Formula, Space group, System, Method, Remark, Result
Be2SSe, P-4m2, "As_S, 25% As substitution", GAM, doubtful, total spin moment ms of the cell 0.446 Bohr magnetons; maximum atom-resolved spin moment 0.114 Bohr magnetons
Pb2Sn2SeTe3, R-3m, "neutral V_Se, calculated in a cell of 32 atoms", N12, -, computed HOMO-LUMO gap 0.000 eV
Fe3Co4NiB4, Amm2, "Pt_Fe (next to 4 B, 6 Co, 4 Fe and 1 Ni), sublattice concentration 1/9", HSE06, "doubtful: the run may have ended in a false, metastable or unconverged electronic or spin state", density of states N(E) averaged over approximately EF ± 0.4 eV 0.260 states/eV per atom; spin polarization P close to the Fermi level -15.89 %; total spin moment ms of the cell 41.77 Bohr magnetons; maximum atom-resolved spin moment 3.013 Bohr magnetons
Y3PSb2, Fmmm, -, r²SCAN, -, bulk modulus B 70 GPa
In5N2As2Sb (11-20), R3m, t_film = 4.0 Å, r²SCAN, -, ionization energy 5.30 eV
InNiBi, F-43m, "(110) surface, 11.2 Å film", r²SCAN, -, average nearest-neighbor distance 2.678 Å; vertical distance between the film's topmost and bottommost nuclei 9.242 Å; minimum atomic pair distance r_min 2.546 Å
RuN2, Pnnm, -, TM, -, density of states N(E) averaged over approximately EF ± 0.2 eV 0.343 states/eV per atom
NbMoS3Se, Pm, "sheet, number of layers: 2", LDA, doubtful, WF 6.08 eV
matlockite-type BaFI, P4/nmm, "(100) surface, 9.2 Å film", PBEsol, -, average nearest-neighbor distance 2.875 Å; vertical distance between the film's topmost and bottommost nuclei 7.295 Å; minimum atomic pair distance r_min 2.544 Å
TiPt3CuAg, Pm, -, rev-vdW-DF2, -, density of states N(E) averaged over approximately EF ± 0.4 eV 0.439 states/eV per atom
NaBH3, P-1, "(110) surface, 11.2 Å film", HSE06, -, EA 0.65 eV
Sc3MnAl3Si2, P-62m, -, HSE06, not the ground state; doubtful: it includes the strain energy of another functional's geometry, ΔEf -0.58 eV/atom
V5Mo4 (1 1 0), I4/mmm, t_film = 6.4 Å, PBEsol, -, WF 4.83 eV
CsB3H8, Cmcm, "neutral H_i, relative to the pure elements, supercell of 72 atoms", MS0, doubtful: it includes the strain energy of another functional's geometry, defect formation enthalpy ΔHf 2.46 eV
K8Na3Tl13, R-3m, "neutral Na_Tl (next to 4 K, 2 Na and 6 Tl), calculated in a cell of 24 atoms", HSE06, -, density of states N(E) averaged over approximately EF ± 0.4 eV 0.348 states/eV per atom
In3GaAl8As12, Cm, -, r2SCAN-L, doubtful: it includes the strain energy of another functional's geometry, ΔEf -0.52 eV/atom
Pd4Ag5, I4/mmm, -, PET-OMAD-S (machine-learned potential), -, ΔEf -0.02 eV/atom
Ti3FeRh2 (1 0 1), P4/mmm, t_film = 11.2 Å, HISS, doubtful: it includes the strain energy of another functional's geometry, surface energy σ 2.81 J m-2
TiCrIr6, P4/mmm, "Pt_Ir (site 2 of 2), sublattice concentration 1/24", PBEsol, -, density of states N(E) averaged over approximately EF ± 0.4 eV 0.725 states/eV per atom; spin polarization P close to the Fermi level 25.25 %; total spin moment ms of the cell 2.596 Bohr magnetons; maximum atom-resolved spin moment 1.049 Bohr magnetons
SiBiTe3, R-3, "sheet, 2 layers", MS1, -, EA 3.86 eV
Sr2TiRuO6, Fm-3m, "K_Sr, sublattice concentration 1/8", r2SCAN+rVV10, doubtful: it includes the strain energy of another functional's geometry, substitution energy E_sub 2.98 eV
Y2IrIn (1 1 0), P4/mmm, t_film = 9.7 Å, HSE06, doubtful: it includes the strain energy of another functional's geometry, surface energy σ 1.03 J m-2
TaNb2Co9 (0001), R-3m, t_film = 18.5 Å, PBEsol, -, density of states N(E) averaged over approximately EF ± 0.2 eV 0.947 states/eV per atom; spin polarization P close to the Fermi level -22.28 %; maximum atom-resolved spin moment 1.048 Bohr magnetons
La6IrRhO14, C2/m, -, PBEsol, doubtful, volumetric mass density 7.237 g/cm3; average nearest-neighbor distance 2.130 Å; a 7.373 Å; b-axis length 11.14 Å; c 7.559 Å; lattice parameter β (conventional cell) 90.20 deg
TiS (11-20), P6_3/mmc, t_film = 11.2 Å, r²SCAN, -, surface energy σ 1.26 J m-2
NpTe (1 1 0), Fm-3m, t_film = 6.5 Å, r²SCAN, doubtful, spin polarization P close to the Fermi level 48.34 %
RhPdAs, -, "(100) film, ca. 8 Å thick, in the ordered crystal's own setting, outermost Rh sites occupied by Ir", PBEsol+DMFT, -, largest long-lived d-shell local moment in the paramagnetic state 0.044 Bohr magnetons; largest instantaneous d-shell magnetic moment 1.197 Bohr magnetons; ratio of the quasiparticle effective mass to the band mass 1.036
Sc5MnCu4 (1 1 0), P4/mmm, t_film = 9.0 Å, HSE06, -, computed band gap Eg 0.00 eV
MgPd2Sb, Fm-3m, "Bi substituting for Sb, 1 in 8", r2SCAN+rVV10+SOC, -, density of states N(E) averaged over approximately EF ± 0.4 eV 0.304 states/eV per atom
r-BN, R3m, "neutral B interstitial, 50-atom cell, B-rich", rVV10, -, defect formation enthalpy ΔHf 6.55 eV
Fr2Se3, Cc, "neutral Fr vacancy (7-fold site), 30-atom cell", r2SCAN0, -, computed widest DOS gap near the Fermi level EF 1.355 eV; total spin moment ms of the cell 1 Bohr magnetons; maximum atom-resolved spin moment 0.236 Bohr magnetons
Mg2Cd4TeSe5, P1, -, PBEsol, -, orientationally averaged effective hole mass (harmonic average) 0.286 m_e; energy relative to the composition-weighted average of MgCd2Te3 and MgCd2Se3 in their Cc forms 11.06 meV/atom